Q: What does r²SCAN and r²SCAN+rVV10 give for CsHgBr3 (P3121)?
A: The high-frequency relative permittivity is 3.99, the ionic contribution to the dielectric constant is 9.03, the optical refractive index is 2.00, the refractive index anisotropy (Δn) is 0.046, the sub-bandgap reflectance is 0.111 and the optical polarizability is 21.4 Å³ per formula unit.

Q: What does r2SCAN give for HfZrO4 (P-4m2)?
A: The high-frequency relative permittivity is 4.90, the ionic contribution to the dielectric constant is 70.0, the optical refractive index is 2.21, the refractive index anisotropy (Δn) is 0.121, the sub-bandgap reflectance is 0.143 and the optical polarizability is 9.07 Å³ per formula unit.

Q: What does HSE06 give for NdOCl (P4/nmm)?
A: The high-frequency relative permittivity is 3.92, the optical refractive index is 1.98, the refractive index anisotropy (Δn) is 0.056, the sub-bandgap reflectance is 0.108 and the optical polarizability is 6.57 Å³ per formula unit.

Task: estimate the HSE06 result for BaAgP3O9 (P212121).
Answer: high-frequency relative permittivity 2.59, optical refractive index 1.61, refractive index anisotropy (Δn) 0.008, sub-bandgap reflectance 0.055 and optical polarizability 16.8 Å³ per formula unit